DFT results

Task: estimate the RS-DDH result for the neutral Ga vacancy in cubic ordered In0.125Ga0.75Al0.125N (F-43m) (periodic cell with 32 atoms) (remark: doubtful: the moment doesn't fit the electron count, so bands are partly filled on this k-mesh).
Answer: theoretical maximum bandgap in the neighbourhood of the Fermi energy 0.949 eV, theoretical highest occupied to lowest unoccupied eigenvalue gap 0.000 eV, net spin magnetisation per cell 0.500 μ_B and maximum atom-resolved spin moment 0.447 μ_B

Task: estimate the v2-sregTM result for hexagonal SrRuGe3 (P6_3/mmc) (remark: doubtful: the average over energy may be far from the value at the Fermi level itself, and can even change the other way).
Answer: density of states within about 0.4 eV of the Fermi energy 0.376 states/eV per atom

Task: estimate the MS0 result for a neutral interstitial N atom in trigonal Y3Sc3IrTe2 (P31m) (periodic cell with 27 atoms).
Answer: density of states within about 0.4 eV of the Fermi energy 0.749 states/eV per atom

Q: What does PBEsol give for a Cd-on-Zn substitution in orthorhombic Pd8AuZn2 (Immm) (1/6 substitution)?
A: The substitution energy is 0.67 eV.

Q: What does r2SCAN give for orthorhombic ScFe2SiC (Cmcm)?
A: The elastic-constant Debye temperature TD is 599.7 K.

Task: estimate the DSH result for a neutral Sc-on-Al antisite (site 1 of 2) in trigonal ordered Sc0.375In0.375Al0.25N (P3m1) (periodic cell with 32 atoms).
Answer: theoretical maximum bandgap in the neighbourhood of the Fermi energy 3.296 eV and theoretical highest occupied to lowest unoccupied eigenvalue gap 3.296 eV

Q: What does r2SCAN give for the neutral Ge vacancy (site 3 of 3) in hexagonal Pd2Ni12Ge7 (P-6) (periodic cell with 42 atoms)?
A: The density of states within about 0.4 eV of the Fermi energy is 0.557 states/eV per atom.

Q: What does LDA give for a neutral Ir-on-Al antisite (site 2 of 2) in tetragonal ordered IrGa0.2Al0.8 (P4/mmm) (40-atom supercell, elemental reference states) (remark: doubtful: it includes the strain energy of another functional's geometry)?
A: The formation energy is 3.75 eV.